We ran HSE06 on a neutral K vacancy (4-fold site) in K6Fe2O5 (Cm) (26-atom cell) and found that its maximum atomic displacement in the host lattice is 3.356 Å.

We ran PBEsol on the (110) facet of Pd2Au3CuSn6 (C2/m, no. 12) (4.1 Å film) and found that its workfunction is 4.19 eV.

We ran HSE06 on the (11-20) facet of CoNi2Zn (R-3m, no. 166) (6.3 Å film) and found that its theoretical energy band gap is 0.00 eV.

When Ge_As in In3AlP2As2 (Amm2, no. 38) (1 in 8) is calculated with r2SCAN, the a is 4.145 Å, the cell parameter along the b axis is 8.327 Å, the cell length c is 11.90 Å, the ⟨d_NN⟩ (dopant site, 4-fold coordination) is 2.570 Å and the relative variation of the volume per atom is 0.169 %.

We ran PBEsol on the (010) facet of Sr2Ir2CuSi3 (Amm2, no. 38) (4.2 Å film) and found that its workfunction is 3.18 eV.

When the (10-10) facet of ScAgSe2 (P-3m1, no. 164) (13.4 Å film) is calculated with PBEsol, the IP is 5.28 eV.

We ran HSE06 on Ca_Sc (site 2 of 2) in YSc4In3N8 (P2/m, no. 10) (1 in 12) and found that its substitution energy E_sub is 3.87 eV.

We ran PBEsol on the (010) facet of ordered CdS0.5Te0.5 (Pmc2_1, no. 26) (7.5 Å film) and found that its IP is 5.16 eV.

We ran r2SCAN+rVV10 on Ba3Zn2Ge4 (C2/m) and found that its V/N is 27.0 Å^3/atom.

We ran r2SCAN+rVV10 on Ni_i× in HfNiAl5 (P4/mmm, no. 123) (28-atom cell) and found that its D(E) averaged from about 0.4 eV below to about 0.4 eV above E_F is 0.351 states/eV per atom.

When Pb_Bi in BiTeO3I (P2_1/c, no. 14) (1 in 4) is calculated with SCAN+rVV10, the net spin magnetisation per cell is 1 μB and the largest local magnetic moment (spin contribution) is 0.250 μB.

We ran HSE06 on Au_Ag× in AuAgCuIn3 (C2/m, no. 12) (36-atom cell, from the pure elements) (remark: doubtful: it includes the strain energy of another functional's geometry) and found that its formation energy is -0.33 eV.

We ran LDA on the (001) facet of ε-Ti2N (7.5 Å film) and found that its theoretical energy band gap is 0.00 eV.

When TiSiC2 (P-4m2, no. 115) is calculated with HSE06, the theoretical energy band gap is 1.05 eV.

We ran r2SCAN+D3(BJ) on ordered SnS1.5Te0.5 (P3m1, no. 156) and found that its a is 3.755 Å and its cell length c is 24.72 Å.

We ran MACE-MPA-0+D3(BJ) (machine-learned potential) on Cs2SrZn2Se4 (C2/m, no. 12) and found that its bulk modulus B is 27 GPa.